Simulation summary

IrB3 (P63/mmc), (11-20) facet, 7.3-Å-thick slab by GGA-PBEsol -> mean density of states in a window of roughly ±0.2 eV centred on EF 0.460 states/eV per atom